DFT results

| Formula | Symmetry | experiment | Method | Remark | Result |
|---|---|---|---|---|---|
| tetragonal In2MgN4Si | #134 | - | r2SCAN | - | E_f -0.43 eV atom⁻¹ |
| rhombohedral Al2Be3C3 | #166 | - | r2SCAN | - | magnetic moment 0.00 Bohr magnetons per atom |
| orthorhombic Mn3S2Te | #72 | - | r2SCAN | - | magnetic moment 0.00 Bohr magnetons per atom |
| orthorhombic B4HfV | #55 | - | r2SCAN | - | volume per atom 9.1 A^3/atom |
| triclinic NiSb5V3 | #1 | - | r2SCAN+rVV10 | - | largest local moment 2.15 μB; magnetization 0.00 T; magnitude of the spin polarization at the Fermi level 0.00 %; FM stabilisation energy against the most favourable competing order -191 meV per magnetic atom |
| orthorhombic O3Sc2 | #71 | O3Sc2 (Ia-3): cohesive energy = 7.07 eV per atom (heats of formation); O3Sc2 (body-centred cubic, Ia-3): density = 3.864 g/cm³ | r2SCAN | - | volumetric mass density 3.65 g/cm3; cohesive energy per atom 7.10 eV atom⁻¹ |
| CuMgMnPtSe4 | P3m1 | - | r2SCAN+rVV10 | the magnetic order is undecided | magnetic moment 0.50 Bohr magnetons per atom |
| tetragonal Cu3O4 | #141 | - | r2SCAN+U | - | largest local moment 0.97 μB; magnetization 0.51 T; FM stabilisation energy against the most favourable competing order -26.9 meV per magnetic atom |